Computed values

Formula, Space group, Case, Theory, Result
ZnSnSbBi, -, "film, in (11-20) orientation,, thickness t ≈ 9 Å (ordered-cell indices), As substitution at the outermost Bi sites", LDA, calculated smallest direct gap 0.399 eV
Al6PdGe2, #157, "neutral palladium-on-aluminum antisite (11-fold site), supercell size: 27 atoms", PBEsol, density of states within about 0.4 eV of the Fermi level 0.282 states/eV per atom